First-principles data

LiIrBi2O6 (space group R3), -1.2% biaxial strain in the (11-20) plane; DFT (r2SCAN); mean atomic volume: 12 Å3/atom